Relaxed structures from a DFT study of these cases:
- Mo(CO)6 adsorbed on a full inhibitor layer of octylphosphonic acid (bound by OctPO3H2 → OctPO3H2*; 4.5 per nm²) on amorphous Al2O3 with 7.2 OH per nm²
- the reaction [C8H19O3P]* + Mo(CO)6 → [C8H19O3P]Mo(CO)5* + CO at a full inhibitor layer of octylphosphonic acid (bound by OctPO3H2 → OctPO3H2*; 4.5 per nm²) on amorphous Al2O3 with 7.2 OH per nm²
- the reaction Mo(CO)6 → Mo(CO)5* + CO at a full inhibitor layer of octylphosphonic acid (bound by OctPO3H2 → OctPO3H2*; 4.5 per nm²) on amorphous Al2O3 with 7.2 OH per nm²
- Mo(CO)6 adsorbed on a full inhibitor layer of octylphosphonic acid (bound by OctPO3H2 → OctPO3H2*; 4.5 per nm²), less one molecule per cell, on amorphous Al2O3 with 7.2 OH per nm²
- the reaction [C8H18O3P]* + Mo(CO)6 → [C8H18O3P]Mo(CO)5* + CO at a full inhibitor layer of octylphosphonic acid (bound by OctPO3H2 → OctPO3H2*; 4.5 per nm²), less one molecule per cell, on amorphous Al2O3 with 7.2 OH per nm²
- the reaction Mo(CO)6 → Mo(CO)5* + CO at a full inhibitor layer of octylphosphonic acid (bound by OctPO3H2 → OctPO3H2*; 4.5 per nm²), less one molecule per cell, on amorphous Al2O3 with 7.2 OH per nm²

They can include metastable forms and reference structures, such as a clean host or a free molecule. Learned potentials proposed many of the starting structures, and made any amorphous part.

A slab (Al36C40H109O76P5), relaxed in r2SCAN+rVV10 with the first 52 atoms held:
266
Lattice="10.3634 0 0 -0.0736 10.699 0 0 0 37.5" pbc="T T F"
H 0.559 4.656 6
H 9.607 0.713 6.199
H 5.632 10.403 6.731
O 0.467 5.129 6.829
O 9.748 10.666 6.761
H 9.216 6.821 7.071
O 5.081 10.394 7.52
H 5.85 3.325 7.611
H 1.074 0.032 7.696
O 8.667 6.339 7.703
O 9.895 2.857 7.856
O 7.309 9.059 7.923
O 7.394 1.112 8.008
O 5.21 2.731 8.013
O 2.407 3.369 8.13
Al 9.449 4.684 8.081
Al 1.776 5.05 8.104
O 2.843 6.349 8.106
Al 8.641 10.293 8.097
O 1.708 0.529 8.281
Al 1.059 2.227 8.485
Al 5.694 1.061 8.626
O 7.882 4.029 8.639
O 9.609 8.793 8.656
Al 8.473 2.212 8.85
Al 5.698 9.097 8.78
Al 8.071 7.672 8.858
O 3.776 9.044 9.201
Al 3.864 3.176 9.336
O 0.419 4.942 9.326
O 9.387 0.712 9.424
Al 3.141 7.388 9.432
O 4.031 1.361 9.509
O 6.329 7.542 9.528
Al 2.936 10.63 9.5
O 5.972 10.427 9.972
Al 6.879 4.149 10.114
O 0.801 2.328 10.245
O 5.134 4.168 10.174
Al 10.305 8.272 10.16
O 1.593 7.613 10.329
O 9.011 7.104 10.36
O 7.605 2.534 10.503
O 2.728 4.054 10.619
Al 0.226 0.58 10.739
O 4.096 6.629 10.674
Al 0.954 4.024 10.782
O 1.936 10.629 10.955
O 7.274 5.504 11.122
Al 5.875 6.843 11.183
O 9.971 9.604 11.252
Al 4.009 4.947 11.604
Al 5.952 10.127 11.63
Al 8.889 5.918 11.701
O 10.008 4.515 11.915
Al 8.057 1.834 12.11
Al 2.033 7.203 12.081
O 6.401 8.473 12.206
O 9.761 1.273 12.288
O 4.432 10.577 12.407
O 6.923 0.56 12.626
O 4.622 3.527 12.648
O 5.259 5.963 12.595
O 0.295 7.41 12.633
O 2.522 5.629 12.711
Al 2.624 10.362 12.658
Al 10.136 9.118 12.878
O 2.79 8.522 12.976
O 2.345 1.476 13.198
O 7.757 3.185 13.224
O 8.58 5.934 13.509
O 0.968 10.19 13.49
Al 0.586 1.218 13.686
Al 3.579 2.574 13.672
Al 6.07 3.424 13.739
Al 9.431 4.27 13.833
Al 7.109 8.582 13.885
O 8.854 8.664 13.946
Al 5.327 0.276 13.958
O 0.159 2.862 14.252
Al 5.169 6.233 14.273
Al 9.967 6.927 14.313
O 5.126 1.951 14.444
O 0.475 5.375 14.494
Al 2.235 5.483 14.602
O 2.903 3.806 14.741
O 3.648 10.146 14.729
O 3.603 6.765 14.849
O 6.522 7.225 14.808
Al 2.867 8.43 14.848
H 0.799 3.235 14.874
O 6.001 4.771 14.885
O 6.378 9.929 14.869
O 1.075 7.889 15.096
O 10.312 0.635 15.393
Al 7.521 5.782 15.43
H 3.397 0.019 15.474
O 8.542 4.278 15.523
H 10.281 10.372 15.476
H 9.318 0.939 15.629
H 3.317 3.669 15.648
O 8.009 1.346 15.908
O 9.023 6.876 15.905
H 1.024 7.698 16.042
O 2.796 1.369 16.231
H 8.787 7.775 16.182
Al 7.046 10.629 16.356
Al 8.189 2.945 16.576
O 2.21 5.451 16.6
H 1.966 1.335 16.73
O 2.856 8.704 16.701
H 3.37 1.943 16.768
O 4.011 3.701 17.043
O 8.261 9.479 17.019
H 5.753 3.483 17.122
O 6.884 5.952 17.199
O 6.657 3.262 17.444
H 9.512 5.802 17.466
H 5.288 5.918 17.507
P 3.259 4.917 17.563
O 5.96 0.185 17.653
H 7.963 8.71 17.736
H 8.823 10.111 17.66
O 9.379 2.753 17.855
O 4.367 6.028 17.886
H 0.21 8.598 17.887
P 2.517 8.884 18.169
O 9.128 5.636 18.349
H 0.969 7.054 18.271
H 6.604 2.699 18.367
O 1.117 1.673 18.502
P 7.696 6.31 18.465
C 0.938 8.112 18.548
O 9.383 0.277 18.631
H 1.574 0.775 18.636
H 4.004 7.394 18.609
O 7.767 7.797 18.688
O 2.425 10.308 18.658
P 9.929 1.668 18.786
H 1.863 3.7 18.929
O 3.649 8.217 19.04
H 3.659 0.386 19.093
P 5.86 0.664 19.132
C 2.494 4.57 19.13
O 4.376 1.036 19.417
O 6.685 1.895 19.425
H 1.828 5.391 19.398
H 6.817 4.483 19.705
H 4.325 3.671 19.85
C 7.016 5.536 19.919
H 5.726 9.139 19.894
H 9.769 8.227 20.044
C 0.495 8.311 20.007
H 7.336 9.833 20.02
H 6.054 6.019 20.118
C 3.491 4.26 20.246
C 6.277 10.029 20.209
H 0.732 9.336 20.303
C 9.691 2.225 20.473
H 8.639 2.516 20.551
H 10.304 3.121 20.623
H 3.913 5.197 20.628
H 0.685 6.338 20.847
H 2.196 7.242 20.805
H 8.906 5.195 20.887
H 2.481 2.527 20.992
C 1.12 7.334 20.996
C 7.95 5.673 21.123
H 9.441 0.24 21.243
H 8.166 6.731 21.307
H 0.709 0.857 21.431
C 2.858 3.478 21.388
C 10.013 1.139 21.498
C 6.025 10.318 21.689
H 1.99 4.026 21.781
H 4.979 10.611 21.835
H 6.709 0.471 22.013
H 4.728 2.704 22.09
H 7.089 4 22.166
H 5.742 8.248 22.181
C 7.37 5.04 22.379
C 0.924 7.749 22.446
H 7.383 8.817 22.434
C 3.845 3.205 22.51
H 1.348 8.751 22.592
C 6.328 9.099 22.553
H 6.441 5.555 22.657
H 10.215 7.84 22.669
C 9.685 1.546 22.928
H 4.202 4.159 22.922
H 8.647 1.905 22.969
H 2.952 1.386 23.237
H 10.314 2.392 23.232
H 9.272 4.561 23.247
H 2.631 6.661 23.166
H 1.118 5.785 23.307
C 1.569 6.778 23.425
C 8.349 5.077 23.542
H 9.206 10.231 23.547
C 3.276 2.357 23.638
H 8.638 6.118 23.743
H 0.544 0.07 23.911
C 9.858 0.393 23.908
H 2.372 2.838 24.04
C 6.017 9.316 24.028
H 4.98 9.661 24.128
H 5.187 1.685 24.355
H 6.646 10.127 24.421
H 5.6 7.252 24.468
H 7.522 3.406 24.614
C 4.275 2.139 24.765
C 7.807 4.447 24.816
H 7.254 7.729 24.8
C 1.453 7.21 24.879
C 6.212 8.067 24.878
H 1.888 8.212 24.997
H 6.884 4.96 25.114
H 0.392 7.309 25.147
H 4.58 3.113 25.169
C 9.426 0.717 25.33
H 8.383 1.062 25.322
H 3.487 0.28 25.506
H 3.195 6.175 25.592
H 10.018 1.557 25.716
H 9.734 3.99 25.65
H 1.711 5.247 25.715
C 2.13 6.251 25.849
C 3.753 1.269 25.9
H 8.906 9.383 25.862
C 8.804 4.483 25.965
H 9.078 5.526 26.177
H 2.822 1.7 26.29
C 5.857 8.278 26.343
H 0.167 9.889 26.283
C 9.485 10.224 26.268
H 4.812 8.608 26.42
H 5.706 0.707 26.644
H 6.462 9.099 26.748
H 5.454 6.217 26.81
C 4.769 1.122 27.024
H 8.03 2.782 27.021
H 7.104 6.713 27.12
C 8.293 3.823 27.238
C 6.061 7.04 27.206
C 1.978 6.682 27.301
H 4.999 2.094 27.469
H 7.362 4.312 27.55
H 2.393 7.682 27.457
H 0.923 6.716 27.586
H 8.048 0.116 27.679
C 9.025 10.503 27.693
H 4.412 0.463 27.818
H 2.486 5.999 27.985
H 9.661 0.654 28.097
H 10.244 3.392 28.076
H 8.648 8.431 28.206
C 9.308 3.874 28.37
H 9.543 4.907 28.639
C 9.194 9.292 28.601
C 5.714 7.278 28.669
H 10.246 9.006 28.676
H 4.666 7.565 28.779
H 6.324 8.082 29.088
H 8.942 3.371 29.267
H 5.881 6.385 29.275
H 8.827 9.485 29.611

A slab (Al36C38H90MoO79P4), relaxed in r2SCAN+rVV10 with the first 52 atoms held:
248
Lattice="10.3634 0 0 -0.0736 10.699 0 0 0 37.5" pbc="T T F"
H 0.559 4.656 6
H 9.607 0.713 6.199
H 5.632 10.403 6.731
O 0.467 5.129 6.829
O 9.748 10.666 6.761
H 9.216 6.821 7.071
O 5.081 10.394 7.52
H 5.85 3.325 7.611
H 1.074 0.032 7.696
O 8.667 6.339 7.703
O 9.895 2.857 7.856
O 7.309 9.059 7.923
O 7.394 1.112 8.008
O 5.21 2.731 8.013
O 2.407 3.369 8.13
Al 9.449 4.684 8.081
Al 1.776 5.05 8.104
O 2.843 6.349 8.106
Al 8.641 10.293 8.097
O 1.708 0.529 8.281
Al 1.059 2.227 8.485
Al 5.694 1.061 8.626
O 7.882 4.029 8.639
O 9.609 8.793 8.656
Al 8.473 2.212 8.85
Al 5.698 9.097 8.78
Al 8.071 7.672 8.858
O 3.776 9.044 9.201
Al 3.864 3.176 9.336
O 0.419 4.942 9.326
O 9.387 0.712 9.424
Al 3.141 7.388 9.432
O 4.031 1.361 9.509
O 6.329 7.542 9.528
Al 2.936 10.63 9.5
O 5.972 10.427 9.972
Al 6.879 4.149 10.114
O 0.801 2.328 10.245
O 5.134 4.168 10.174
Al 10.305 8.272 10.16
O 1.593 7.613 10.329
O 9.011 7.104 10.36
O 7.605 2.534 10.503
O 2.728 4.054 10.619
Al 0.226 0.58 10.739
O 4.096 6.629 10.674
Al 0.954 4.024 10.782
O 1.936 10.629 10.955
O 7.274 5.504 11.122
Al 5.875 6.843 11.183
O 9.971 9.604 11.252
Al 4.009 4.947 11.604
Al 5.962 10.127 11.634
Al 8.88 5.927 11.697
O 9.987 4.518 11.888
Al 8.074 1.835 12.104
Al 2.037 7.193 12.09
O 6.419 8.466 12.2
O 9.78 1.268 12.292
O 4.432 10.537 12.437
O 6.926 0.578 12.603
O 5.263 5.967 12.593
O 0.316 7.441 12.649
Al 2.62 10.341 12.648
O 4.603 3.553 12.707
O 2.511 5.595 12.691
Al 10.131 9.133 12.881
O 2.822 8.502 12.995
O 7.766 3.19 13.206
O 2.404 1.454 13.256
O 8.57 5.976 13.494
O 0.975 10.193 13.472
Al 0.634 1.231 13.684
Al 3.599 2.589 13.745
Al 6.093 3.396 13.753
Al 9.423 4.292 13.791
Al 7.126 8.535 13.874
Al 5.311 0.243 13.981
O 8.87 8.665 13.97
O 0.157 2.881 14.185
Al 5.196 6.169 14.282
Al 9.979 6.956 14.327
O 0.455 5.393 14.392
O 5.146 1.925 14.457
Al 2.201 5.428 14.579
O 3.603 6.632 14.816
O 6.516 7.209 14.833
O 6.458 9.94 14.823
O 3.709 10.085 14.821
H 0.707 3.217 14.905
O 2.855 3.734 14.88
O 6.043 4.735 14.885
Al 2.954 8.331 14.85
O 1.145 7.924 15.171
O 0.326 0.774 15.493
O 8.601 4.299 15.49
Al 7.545 5.763 15.455
H 9.675 1.002 15.729
H 0.417 10.542 15.686
H 3.597 10.454 15.738
O 8.339 1.378 15.837
H 2.924 3.521 15.867
O 9.035 6.903 15.936
H 1.161 7.521 16.055
Al 7.301 0.056 16.18
H 8.787 7.812 16.163
O 1.85 5.608 16.489
Al 8.381 2.97 16.579
O 3.291 8.31 16.711
O 8.218 9.575 17.105
O 6.926 5.768 17.195
O 6.065 0.723 17.263
H 5.083 0.457 17.381
H 6.236 1.775 17.404
H 6.289 3.807 17.359
H 3.867 6.627 17.436
O 3.606 10.696 17.418
O 6.839 3.02 17.45
O 2.875 3.508 17.472
O 9.719 2.886 17.741
P 2.549 4.974 17.68
H 7.664 8.924 17.717
H 8.867 10.159 17.688
H 9.292 6.462 17.771
O 3.906 5.775 17.921
P 3.331 9.288 17.904
H 1.933 2.465 18.236
H 1.065 9.803 18.255
O 9.772 0.396 18.356
O 6.829 8.003 18.403
P 7.282 6.549 18.45
H 1.435 8.125 18.63
P 10.199 1.789 18.72
O 8.861 6.488 18.653
H 5.306 8.515 18.654
C 1.777 9.155 18.773
O 1.387 1.884 18.855
H 0.57 4.754 18.927
O 4.385 8.772 18.946
C 1.534 5.229 19.129
H 1.335 6.305 19.166
H 7.51 2.307 19.646
H 5.504 5.711 19.643
H 6.94 4.744 19.945
C 6.571 5.771 19.884
H 7.943 0.746 20.307
C 9.546 2.177 20.35
C 1.795 9.494 20.263
H 10.033 9.814 20.436
H 2.069 10.547 20.391
C 8.062 1.825 20.459
H 9.717 3.242 20.541
C 2.097 4.777 20.477
H 2.03 3.688 20.558
H 3.159 5.036 20.559
H 0.169 8.17 20.765
H 2.572 8.904 20.761
H 6.923 7.627 20.945
C 0.448 9.22 20.926
H 10.137 1.617 21.085
H 5.41 2.309 21.052
C 6.786 6.566 21.181
H 0.244 5.36 21.405
C 1.321 5.451 21.606
H 1.534 6.528 21.58
H 4.688 6.715 21.581
H 5.875 0.744 21.686
H 7.706 6.239 21.674
C 7.435 2.219 21.788
C 5.964 1.823 21.866
H 7.536 3.302 21.941
C 5.599 6.441 22.129
H 5.472 5.394 22.435
C 0.476 9.519 22.416
H 3.268 2.051 22.547
H 7.986 1.745 22.613
H 0.698 10.582 22.569
H 8.703 9.674 22.693
H 1.314 8.977 22.879
C 1.613 4.923 23.001
H 9.361 8.082 23.029
H 5.885 8.369 23.017
H 1.359 3.857 23.053
H 3.887 0.558 23.228
C 5.321 2.163 23.202
H 2.69 4.992 23.204
C 9.556 9.155 23.152
H 5.33 3.251 23.35
C 3.895 1.649 23.354
C 5.724 7.336 23.352
H 3.601 7.478 23.643
H 10.127 5.609 23.858
H 6.617 7.062 23.925
H 5.936 1.742 24.008
H 1.079 6.761 23.972
C 0.839 5.693 24.064
H 1.199 1.734 24.171
C 4.497 7.292 24.252
O 7.649 4.509 24.475
C 9.627 9.492 24.636
C 3.285 2.005 24.703
H 4.376 6.28 24.662
H 1.965 0.297 24.843
H 3.223 3.096 24.797
H 9.718 10.579 24.76
C 1.915 1.386 24.922
H 4.685 9.309 24.973
H 0.187 9.07 25.052
H 7.52 9.433 25.067
H 8.347 7.91 25.322
C 4.538 8.304 25.389
H 3.961 1.67 25.498
C 7.43 4.109 25.523
C 1.123 5.253 25.493
C 8.445 8.994 25.455
H 0.882 4.188 25.614
H 2.41 8.449 25.574
H 2.197 5.342 25.688
H 1.51 1.63 25.906
H 5.411 8.113 26.027
C 3.271 8.288 26.234
H 0.514 7.139 26.309
H 9.644 5.906 26.389
O 6.151 0.539 26.478
C 0.356 6.076 26.522
H 3.139 7.288 26.661
C 6.487 1.585 26.791
C 8.594 9.313 26.937
H 3.35 10.337 26.935
H 8.754 10.384 27.09
C 5.111 4.074 27.313
O 4.025 4.427 27.277
C 3.265 9.328 27.344
Mo 7.06 3.446 27.437
H 9.455 8.792 27.363
H 7.711 9.021 27.508
C 8.99 2.756 27.586
O 10.044 2.328 27.683
H 2.344 9.283 27.93
C 0.762 5.788 27.96
H 4.105 9.177 28.027
H 1.817 6.022 28.118
H 0.628 4.734 28.211
C 7.551 5.305 28.169
O 7.77 6.338 28.6
H 0.18 6.381 28.668
C 6.722 2.827 29.364
O 6.538 2.486 30.437

A slab (Al36C38H90MoO79P4), relaxed in r2SCAN+rVV10 with the first 52 atoms held:
248
Lattice="10.3634 0 0 -0.0736 10.699 0 0 0 37.5" pbc="T T F"
H 0.559 4.656 6
H 9.607 0.713 6.199
H 5.632 10.403 6.731
O 0.467 5.129 6.829
O 9.748 10.666 6.761
H 9.216 6.821 7.071
O 5.081 10.394 7.52
H 5.85 3.325 7.611
H 1.074 0.032 7.696
O 8.667 6.339 7.703
O 9.895 2.857 7.856
O 7.309 9.059 7.923
O 7.394 1.112 8.008
O 5.21 2.731 8.013
O 2.407 3.369 8.13
Al 9.449 4.684 8.081
Al 1.776 5.05 8.104
O 2.843 6.349 8.106
Al 8.641 10.293 8.097
O 1.708 0.529 8.281
Al 1.059 2.227 8.485
Al 5.694 1.061 8.626
O 7.882 4.029 8.639
O 9.609 8.793 8.656
Al 8.473 2.212 8.85
Al 5.698 9.097 8.78
Al 8.071 7.672 8.858
O 3.776 9.044 9.201
Al 3.864 3.176 9.336
O 0.419 4.942 9.326
O 9.387 0.712 9.424
Al 3.141 7.388 9.432
O 4.031 1.361 9.509
O 6.329 7.542 9.528
Al 2.936 10.63 9.5
O 5.972 10.427 9.972
Al 6.879 4.149 10.114
O 0.801 2.328 10.245
O 5.134 4.168 10.174
Al 10.305 8.272 10.16
O 1.593 7.613 10.329
O 9.011 7.104 10.36
O 7.605 2.534 10.503
O 2.728 4.054 10.619
Al 0.226 0.58 10.739
O 4.096 6.629 10.674
Al 0.954 4.024 10.782
O 1.936 10.629 10.955
O 7.274 5.504 11.122
Al 5.875 6.843 11.183
O 9.971 9.604 11.252
Al 4.009 4.947 11.604
Al 5.961 10.127 11.633
Al 8.881 5.926 11.695
O 9.99 4.517 11.893
Al 8.072 1.835 12.106
Al 2.039 7.192 12.089
O 6.418 8.469 12.201
O 9.78 1.271 12.294
O 4.435 10.546 12.433
O 6.927 0.573 12.609
O 5.264 5.966 12.59
O 4.596 3.556 12.712
O 2.508 5.594 12.694
O 0.319 7.442 12.65
Al 2.624 10.348 12.65
Al 10.133 9.134 12.88
O 2.826 8.504 12.987
O 7.76 3.192 13.201
O 2.398 1.462 13.262
O 8.576 5.983 13.49
O 0.979 10.193 13.468
Al 0.63 1.23 13.691
Al 3.595 2.594 13.757
Al 6.09 3.401 13.752
Al 9.427 4.296 13.79
Al 7.126 8.543 13.876
Al 5.322 0.251 13.977
O 8.871 8.674 13.972
O 0.144 2.873 14.21
Al 5.193 6.17 14.279
Al 9.983 6.958 14.326
O 0.457 5.394 14.407
O 5.147 1.93 14.459
Al 2.202 5.429 14.59
O 3.6 6.633 14.81
O 6.513 7.214 14.825
Al 2.954 8.337 14.836
O 6.454 9.94 14.84
O 3.705 10.097 14.803
O 2.854 3.738 14.896
O 6.04 4.739 14.885
H 0.667 3.197 14.955
O 1.146 7.928 15.167
Al 7.541 5.771 15.449
O 0.297 0.729 15.49
O 8.589 4.307 15.472
H 0.364 10.483 15.628
H 9.646 0.973 15.716
H 3.588 10.465 15.719
O 8.32 1.37 15.822
H 2.908 3.518 15.884
O 9.038 6.908 15.929
H 1.169 7.524 16.051
Al 7.289 0.056 16.204
H 8.794 7.815 16.167
Al 8.399 2.967 16.549
O 1.859 5.632 16.529
O 3.302 8.318 16.681
O 6.936 5.8 17.184
O 8.216 9.615 17.176
O 6.056 0.744 17.278
H 3.996 6.581 17.322
O 3.675 0.002 17.408
H 5.07 0.487 17.389
H 6.364 3.81 17.426
H 6.262 1.776 17.45
O 6.915 3.023 17.518
O 2.86 3.51 17.487
O 9.827 2.885 17.589
P 2.624 4.995 17.678
H 9.318 6.431 17.731
O 4.043 5.717 17.779
H 7.685 8.946 17.782
H 8.819 10.225 17.786
P 3.323 9.288 17.877
H 1.921 2.434 18.258
H 1.063 9.857 18.274
P 7.324 6.531 18.46
O 6.874 7.985 18.489
H 1.376 8.141 18.521
O 9.601 0.5 18.564
O 8.909 6.448 18.624
P 10.174 1.88 18.708
H 5.296 8.505 18.652
C 1.755 9.147 18.735
O 1.369 1.805 18.816
O 4.37 8.761 18.922
H 0.753 5.066 19.138
C 1.81 5.328 19.243
H 1.854 6.41 19.394
H 6.837 4.586 19.676
H 5.578 5.806 19.8
C 6.66 5.651 19.856
H 8.462 2.688 20.086
C 9.548 2.613 20.222
C 1.821 9.376 20.245
H 9.929 3.638 20.283
H 2.273 3.537 20.351
C 2.448 4.613 20.437
H 3.536 4.746 20.413
H 1.959 10.445 20.436
H 2.706 8.871 20.645
H 10.054 9.36 20.648
H 0.466 7.792 20.808
C 0.601 8.864 21.005
C 7.202 6.073 21.22
H 8.266 5.823 21.291
H 7.128 7.161 21.334
H 9.476 0.821 21.409
C 9.877 1.837 21.49
H 0.601 1.735 21.585
H 0.818 5.124 21.76
C 1.917 5.111 21.781
H 2.228 6.151 21.942
H 6.438 4.301 22.174
C 6.422 5.387 22.335
H 5.37 5.687 22.263
C 0.801 9.099 22.495
H 8.227 2.604 22.639
C 9.316 2.507 22.737
H 2.042 3.207 22.741
H 0.802 10.179 22.683
H 9.708 3.53 22.813
H 1.807 8.753 22.762
O 3.119 0.999 22.879
C 2.391 4.228 22.928
H 3.487 4.175 22.917
O 7.111 10.334 22.968
H 9.153 8.757 23.205
H 10.202 7.351 23.315
C 10.175 8.44 23.444
O 3.93 7.477 23.629
C 3.71 0.474 23.7
C 6.936 5.697 23.732
C 6.306 10.276 23.775
H 9.238 0.722 23.916
H 7.952 5.297 23.85
H 7.026 6.786 23.857
C 9.642 1.736 24.005
H 0.367 1.616 24.083
C 4.212 8.426 24.199
H 0.831 4.743 24.319
C 1.924 4.656 24.313
H 2.307 5.656 24.547
H 5.902 4.064 24.678
H 5.03 5.576 24.704
C 6.03 5.144 24.823
C 0.147 8.821 24.884
H 0.162 9.914 24.95
H 1.173 8.493 25.1
Mo 4.75 10.181 25.114
H 8.049 2.613 25.162
H 1.926 2.688 25.185
C 9.116 2.38 25.28
H 9.616 3.344 25.437
H 3.445 3.548 25.359
C 2.355 3.676 25.401
H 9.67 6.159 25.41
H 8.541 8.394 25.633
C 5.412 1.229 26.006
C 9.582 8.264 25.956
C 6.535 5.419 26.235
H 7.017 6.403 26.261
C 9.854 6.801 26.274
H 8.705 0.584 26.39
C 3.137 10.118 26.39
H -0.007 1.143 26.526
C 9.315 1.492 26.501
O 5.758 2.176 26.543
H 7.32 4.698 26.495
H 0.535 6.67 26.566
C 5.856 9.215 26.552
C 1.95 4.094 26.808
H 0.872 4.282 26.829
H 9.693 8.855 26.871
H 2.427 5.05 27.05
H 4.743 6.215 27.102
H 9.23 6.437 27.092
O 2.259 10.101 27.119
H 4.846 4.47 27.164
C 5.435 5.383 27.287
O 6.452 8.734 27.399
H 1.809 2.106 27.659
C 8.988 2.16 27.829
H 7.957 2.529 27.809
H 3.383 2.868 27.886
C 2.307 3.057 27.863
H 9.624 3.044 27.952
C 5.971 5.458 28.709
H 8.528 0.345 28.922
H 2.007 3.378 28.863
H 6.612 4.6 28.924
H 6.568 6.361 28.857
C 9.179 1.219 29.01
H 10.209 0.857 29.056
H 5.165 5.465 29.445
H 8.954 1.707 29.96
